Task: estimate the HSE06 hybrid DFT result for a trivalent germanium defect (bonded to two Ge and one O) capped with H near the (001) Ge/Al2O3 interface (0.8 Å inside the Ge from interface 1, where its top (001) surface meets Al2O3) (remark: one site in one model; a lower structure may be missing; not checked against measurements).
Answer: energy released on trapping interstitial hydrogen from 6.8 Å inside the germanium (positive if bound, Fermi energy at the germanium valence band top) 2.07 eV, H binding energy referenced to an interstitial site 6.8 Å inside the Ge (Fermi level at the center of the Ge bandgap, positive if favorable) 2.17 eV and hydrogen binding energy relative to its interstitial position 6.8 Å into the germanium (Fermi energy at the conduction-band minimum of Ge, positive if favourable) 1.54 eV